Simulation summary

compound	case	functional	remark	result
Al-terminated Al3Ta(110) with one Al atom in the surface plane replaced by Pt	-	rev-vdW-DF2	this method missed its lab check on pure metals	formation energy of substitutional Pt on the Al site (referenced to the elemental solids) -0.66 eV; seg. energy (ref. like site at depth 5.3 Å, negative favors this site) 0.11 eV
Mo/Si-terminated tetragonal MoSi2(110) with one Si atom 2.3 Å below the surface replaced by Ge	-	rev-vdW-DF2	this method missed its lab check on pure metals	formation energy of substitutional Ge on the Si site (referenced to the elemental solids) 0.68 eV; seg. energy (ref. like site at depth 4.5 Å, negative favors this site) 0.06 eV
Ni in place of one Ru atom 4.2 Å below the Ru/Si-terminated CsCl-type RuSi(110) surface	-	BEEF-vdW on rescaled rev-vdW-DF2 geometries	the same calculation in rev-vdW-DF2 missed its lab check on pure metals	Ni-for-Ru replacement energy (reference states: ferromagnetic solid for Ni, elemental solid for Ru) 1.08 eV
N in place of one Ti atom 2.2 Å below the TiN(100) surface	N relaxes off the site	RPBE on rescaled rev-vdW-DF2 geometries	the same calculation in rev-vdW-DF2 missed its lab check on pure metals	E_subst for N replacing Ti, with μ(N) = E(NH3, gas) − (3/2)E(H2, gas) and μ(Ti) = E(solid Ti) per atom 5.00 eV
Rh(111) with one Rh atom 2.2 Å below the surface replaced by Cl	-	RPBE on rescaled rev-vdW-DF2 geometries	the same calculation in rev-vdW-DF2 missed its lab check on pure metals	formation energy of substitutional Cl on the Rh site relative to HCl(g) − 1/2 H2(g) and Rh(s) 3.90 eV; seg. energy (ref. like site at depth 4.3 Å, negative favors this site) -0.07 eV
Cu(110) with one Cu atom 2.5 Å below the surface replaced by I	-	RPBE on rescaled rev-vdW-DF2 geometries	the same calculation in rev-vdW-DF2 missed its lab check on pure metals; metastable, as a structure with a displaced host atom lies lower	formation energy of substitutional I on the Cu site relative to HI(g) − 1/2 H2(g) and Cu(s) 2.74 eV; seg. energy (ref. like site at depth 3.7 Å, negative favors this site) -0.07 eV
substitutional Pd at a top-layer Si site of the Si-terminated C54-TiSi2(111) surface	axes a < b < c	RPBE on rescaled rev-vdW-DF2 geometries	the same calculation in rev-vdW-DF2 missed its lab check on pure metals; the clean surface is partly reconstructed; metastable, as the impurity lies lower away from the site	formation energy of substitutional Pd on the Si site (referenced to the elemental solids) 0.20 eV; seg. energy (ref. like site at depth 4.4 Å, negative favors this site) -0.44 eV
Pt substituting for one Ru atom at a depth of 4.2 Å in Al/Ru-terminated RuAl(110)	-	RPBE on rescaled rev-vdW-DF2 geometries	the same calculation in rev-vdW-DF2 missed its lab check on pure metals	formation energy of substitutional Pt on the Ru site (referenced to the elemental solids) -1.28 eV
F in place of one Si atom 0.6 Å below the Ni-terminated δ-Ni2Si(100) surface	axes b < a < c, F relaxes off the site	BEEF-vdW on rescaled rev-vdW-DF2 geometries	the same calculation in rev-vdW-DF2 missed its lab check on pure metals; the clean slab may be magnetic	formation energy of substitutional F on the Si site relative to HF(g) − 1/2 H2(g) and Si(s) 1.67 eV
Si-terminated CoSi2(111) surface with one Si atom at 4.5 Å depth replaced by Mg	-	RPBE on rescaled rev-vdW-DF2 geometries	the same calculation in rev-vdW-DF2 missed its lab check on pure metals; the thin clean slab is slightly more stable with its upper planes slid	formation energy of substitutional Mg on the Si site (referenced to the elemental solids) 1.25 eV; seg. energy (ref. like site at depth 6.1 Å, negative favors this site) 0.02 eV
Mo(100) with one Mo atom 4.6 Å below the surface replaced by Mg	-	RPBE on rescaled rev-vdW-DF2 geometries	the same calculation in rev-vdW-DF2 missed its lab check on pure metals; run without spin, though it may be magnetic	formation energy of substitutional Mg on the Mo site (referenced to the elemental solids) 1.25 eV
F in place of one Co atom 0.2 Å below the Al/Co-terminated CoAl(110) surface	F relaxes off the site	BEEF-vdW on rescaled rev-vdW-DF2 geometries	the same calculation in rev-vdW-DF2 missed its lab check on pure metals; run without spin, though it may be magnetic	substitutional defect formation energy E_f (F source: gaseous HF − ½ H2, Co sink: ferromagnetic solid Co) -0.68 eV; seg. energy (ref. like site at depth 4.1 Å, negative favors this site) -3.28 eV
In in place of one Si atom in the top plane of the Si-terminated NbSi2(10-12) surface	-	RPBE on rescaled rev-vdW-DF2 geometries	the same calculation in rev-vdW-DF2 missed its lab check on pure metals	E_subst for In replacing Si, with μ(In) = E(InH3, gas) − (3/2)E(H2, gas) and μ(Si) = E(solid Si) per atom -1.14 eV; seg. energy (ref. like site at depth 4.1 Å, negative favors this site) -1.44 eV
Si-terminated (112) slab of tetragonal WSi2 with Ag substituted at one Si site 2.5 Å below the surface	-	rev-vdW-DF2	this method missed its lab check on pure metals	formation energy of substitutional Ag on the Si site (referenced to the elemental solids) 2.75 eV; seg. energy (ref. like site at depth 4.4 Å, negative favors this site) -0.11 eV
Nb substituted at the W position in non-crystalline W2N	mean over sites	r2SCAN	not checked against measurements; a learned potential made the glass	E_f of the substitutional defect relative to bulk Nb and bulk W -0.65 eV
Cu on Ti's site in amorphous Ti42C17N41	mean over sites	RPBE on r²SCAN geometries	not checked against measurements; a learned potential made the glass	E_f of the substitutional defect relative to bulk Cu and bulk Ti 3.50 eV